We ran r2SCAN on a neutral Fe-site vacancy (V_Fe) in FeNaGe2O6 pyroxene (40-atom cell) (remark: not the ground state) and found that its net μ_spin per cell is 12 μ_B and its largest single-site spin moment (m_max) is 3.887 μ_B.

When SrCsSb in P4/nmm, no. 129 is calculated with HSE06, the computed bandgap energy is 1.9 eV.